Simulation summary

Formula & Space group & Case & Method & Result & expt. \\
\hline
Co$_2$MnSb & Cmcm & - & DFT (r2SCAN) & shear modulus 45 GPa; Young's modulus 115 GPa & - \\
Co45Pt15N8 & P-3m1 & - & DFT (r2SCAN) & energy of formation -0.02 eV per atom & - \\
Y2Ni4Ga3 & Cmce & (101) surface, no spin & DFT (r2SCAN) & surface energy 1.38 J/m² & - \\
Fe4B & P-421c & (110) surface & DFT (r2SCAN) & surface energy 2.24 J/m² & - \\
FrRb$_{11}$(OCN)$_{11}$(SCN) & P1 & - & r2SCANh & density 3.06 g/cm³; energy above competing phases 48 meV/atom & - \\
SrTa$_4$C$_4$ & I4/m & (110)-oriented surface & DFT-PBEsol & surface energy 2.17 J/m² & - \\
K$_2$YF$_5$ & Cmcm & - & DFT (r2SCAN) & density 2.47 g/cm³; energy above competing phases 82 meV/atom; cohesive energy 4.96 eV/atom & K2YF5 (phase not stated): density = 3.1 g/cm³ \\
Ti$_5$Si$_3$ & P6$_3$/mcm & (10$\bar{1}$2)-oriented surface & DFT (r2SCAN) & work function 4.08 eV & Ti5Si3 (P63/mcm): work function = 3.71 eV \\